Computed values

The reaction SiH2Cl2(g) → SiH2Cl* + Cl* (dissociative adsorption) at the two atoms of the upper terrace's last dimer (bare Si and bare Si) on otherwise hydrogen-terminated Si(001) 2x1 surface with rebonded SB-type steps (4.73 nm² supercell) was studied in transition-state theory on HSE06-D3(BJ)//r2SCAN+rVV10 (remark: r2SCAN+rVV10 missed its lab check on barriers), where its log10 of the surface reaction rate constant in s⁻¹, starting from the adsorbed state, at 800 °C equals 11.3 and its log10 of the surface reaction rate constant in s⁻¹, starting from the adsorbed state, at 1000 °C equals 11.4. Within transition-state theory on r2SCAN+rVV10, the reaction CH3* + H* → CH4(g) (recombinative desorption) at neighbouring atoms of two dimers in one row (Ge-CH3 and Ge-H) on otherwise clean Si(001)-2×1 (2.36 nm² cell) (remark: this method missed its lab check on barriers; the reference surface relaxed to a lower form) is found to have a decadic logarithm of the kinetic constant for passing over the barrier, k in s⁻¹, at 400 °C of -4.1, a decadic logarithm of the kinetic constant for passing over the barrier, k in s⁻¹, at 600 °C of -0.2, a decadic logarithm of the kinetic constant for passing over the barrier, k in s⁻¹, at 800 °C of 2.3 and a decadic logarithm of the kinetic constant for passing over the barrier, k in s⁻¹, at 1000 °C of 4.0. The reaction SiH3* + H* → SiH2* + H2(g) (elimination from an adsorbed fragment; the group's H leaves with the other site's H) at two bonded surface atoms (Ge-SiH3 and Ge-H) on otherwise H-terminated Ge(110) (1.36 nm² supercell) was studied in transition-state theory on r2SCAN+rVV10 (remark: not checked against measurements), where its decadic logarithm of the kinetic constant for passing over the barrier, k in s⁻¹, at 300 °C equals -6.2, its decadic logarithm of the kinetic constant for passing over the barrier, k in s⁻¹, at 400 °C equals -3.4 and its decadic logarithm of the kinetic constant for passing over the barrier, k in s⁻¹, at 500 °C equals -1.3. Within transition-state theory on rev-vdW-DF2//r2SCAN+rVV10, the reaction O-MoCl4* + Si2H6 → O-MoHCl3* + SiH2(SiH3)Cl (ligand swap with a co-reactant; following O-H* + MoCl5 → O-MoCl4* + HCl; the grafted Mo is bonded to one O of the surface) on alpha-cristobalite SiO$_{2}$ (101) surface, single silanol coverage 4.9 /nm² (1.63 nm² supercell) (remark: not checked against measurements) is found to have a log10 of the surface reaction rate constant in s⁻¹, starting from the adsorbed state, at 300 °C of 5.2 and a log10 of the surface reaction rate constant in s⁻¹, starting from the adsorbed state, at 400 °C of 6.1. Within transition-state theory on rev-vdW-DF2//r2SCAN+rVV10, the reaction C (second layer) + Si (top layer) → C (top layer) + Si (second layer) (direct exchange between the top two layers; the two bonded atoms swap places directly, with no adatom or vacancy to help) on clean silicon (001) surface with a 2×1 reconstruction (2.36 nm² supercell) (remark: not checked against measurements; a bare dimer is flat rather than buckled in some state; a structure isn't fully relaxed; its electronic state is in doubt) is found to have a log10 k (s⁻¹) for barrier crossing starting from an intermediate, 400 °C of 0.3, a log10 k (s⁻¹) for barrier crossing starting from an intermediate, 600 °C of 3.3, a log10 k (s⁻¹) for barrier crossing starting from an intermediate, 800 °C of 5.2 and a log10 k (s⁻¹) for barrier crossing starting from an intermediate, 1000 °C of 6.5. The reaction N-H* + Ta(NMe2)5 → N-Ta(NMe2)4* + HNMe2 (first ligand exchange) on β-Si3N4(0001) with 6.0 NH2 and 6.0 NH per nm² (1.50 nm² cell) was studied in transition-state theory on ωB97M-V//r2SCAN+rVV10 (remark: r2SCAN+rVV10 missed its lab check on barriers), where its log10 of the surface reaction rate constant in s⁻¹, starting from the adsorbed state, at 100 °C equals -7.7, its log10 of the surface reaction rate constant in s⁻¹, starting from the adsorbed state, at 200 °C equals -3.5, its log10 of the surface reaction rate constant in s⁻¹, starting from the adsorbed state, at 300 °C equals -0.7 and its log10 of the surface reaction rate constant in s⁻¹, starting from the adsorbed state, at 400 °C equals 1.3.